pristine (101) face of TiO2 in the anatase structure, ordered monolayer of the carboxylic acid C13H10O2 (R-COOH → RCOO* + H*, R = biphenyl-4-yl, H* on a surface anion), 3.45 molecules per nm², 2 per cell; rev-vdW-DF2 (remark: not checked against measurements; protons moved, so the layer isn't quite the equation's product); grafting energy per molecule from the vapour onto the ungrafted surface (favourable when negative): -1.87 eV; grafting energy per unit area from the vapour onto the ungrafted surface (negative = favourable): -6.4 eV/nm²
bare (111)-oriented Cu2O surface, ordered monolayer of the amine C8H19N (R-NH2 → RNH2*, R = octyl), 4.84 molecules per nm², 3 per cell; BEEF-vdW on rev-vdW-DF2 geometries (remark: not checked against measurements; a non-stoichiometric surface may be more stable; not every molecule is bonded to the surface; includes a rearrangement of the surface); grafting energy per molecule from the vapour onto the ungrafted surface (favourable when negative): -1.48 eV
bare Cu(111), ordered monolayer of the thiol C11H25NS (R-SH → RS* + ½ H2, R = 11-aminoundecyl), 4.55 molecules per nm², 1 per cell; r²SCAN+rVV10 on rev-vdW-DF2 geometries (remark: not checked against measurements; without the metal adatoms that real thiolates bind); grafting energy per molecule from the vapour onto the ungrafted surface (favourable when negative): -2.30 eV
bare Co(0001) substrate, ordered monolayer of the amine C6H7N (R-NH2 → RNH2*, R = phenyl), 4.76 molecules per nm², 2 per cell; r²SCAN+rVV10 on rev-vdW-DF2 geometries (remark: not checked against measurements); grafting energy per molecule from the vapour onto the ungrafted surface (favourable when negative): -0.83 eV; work function Φ of the uncoated substrate: 5.14 eV
bare (100)-oriented TiN surface, ordered monolayer of the phosphonic acid C6H7O3P (R-PO(OH)2 → RPO3H* + ½ H2, R = phenyl), 4.48 molecules per nm², 2 per cell; rev-vdW-DF2 (remark: not checked against measurements); grafting energy per molecule from the vapour onto the ungrafted surface (favourable when negative): -3.25 eV; grafting energy per unit area from the vapour onto the ungrafted surface (negative = favourable): -14.6 eV/nm²; work function Φ of the uncoated substrate: 3.19 eV
clean α-Al2O3(0001) surface, ordered monolayer of the phosphonic acid C12H27O3P (R-PO(OH)2 → RPO3H* + H*, R = dodecyl, H* on a surface anion), 3.41 molecules per nm², 2 per cell; optB88-vdW on rev-vdW-DF2 geometries (remark: not checked against measurements; protons moved, so the layer isn't quite the equation's product; includes a rearrangement of the surface); grafting energy per molecule from the vapour onto the ungrafted surface (favourable when negative): -5.09 eV
bare Ir(111) substrate, ordered monolayer of the thiol C12H26S (R-SH → RS* + ½ H2, R = dodecyl), 5.24 molecules per nm², 1 per cell; rev-vdW-DF2 (remark: not checked against measurements; a thicker slab probably binds a little more strongly); grafting energy per molecule from the vapour onto the ungrafted surface (favourable when negative): -2.51 eV; grafting energy per unit area from the vapour onto the ungrafted surface (negative = favourable): -13.2 eV/nm²
Si(111):H (1 H per topmost Si), ordered monolayer of the alkyne C8H6 (Si-H* + R-C≡CH → Si-CH=CHR*, R = phenyl), 3.13 molecules per nm², 2 per cell; r²SCAN+rVV10 on rev-vdW-DF2 geometries (remark: not checked against measurements); grafting energy per molecule from the vapour onto the ungrafted surface (favourable when negative): -2.47 eV
bare (001)-oriented monoclinic HfO2 surface, ordered monolayer of the thiol C10H5F17S (R-SH → RS* + H*, R = 1H,1H,2H,2H-perfluorodecyl, H* on a surface anion), 2.53 molecules per nm², 2 per cell; optB88-vdW on rev-vdW-DF2 geometries (remark: not checked against measurements); grafting energy per molecule from the vapour onto the ungrafted surface (favourable when negative): -2.73 eV
bare Mo(110), ordered monolayer of the thiol C4H10S (R-SH → RS* + ½ H2, R = butyl), 3.58 molecules per nm², 1 per cell; r²SCAN+rVV10 on rev-vdW-DF2 geometries (remark: not checked against measurements); grafting energy per molecule from the vapour onto the ungrafted surface (favourable when negative): -2.95 eV; work function Φ of the uncoated substrate: 4.76 eV
bare Ag(111) substrate, ordered monolayer of the thiol C12H26S (R-SH → RS* + ½ H2, R = dodecyl), 5.56 molecules per nm², 2 per cell; rev-vdW-DF2 (remark: not checked against measurements; without the metal adatoms that real thiolates bind); grafting energy per molecule from the vapour onto the ungrafted surface (favourable when negative): -1.62 eV; grafting energy per unit area from the vapour onto the ungrafted surface (negative = favourable): -9.0 eV/nm²
bare (001)-oriented monoclinic WO3 surface, ordered monolayer of the thiol C12H26S (R-SH → RS* + H*, R = dodecyl, H* on a surface anion), 3.69 molecules per nm², 2 per cell; rev-vdW-DF2 (remark: not checked against measurements; protons moved, so the layer isn't quite the equation's product); grafting energy per molecule from the vapour onto the ungrafted surface (favourable when negative): -1.84 eV; grafting energy per unit area from the vapour onto the ungrafted surface (negative = favourable): -6.8 eV/nm²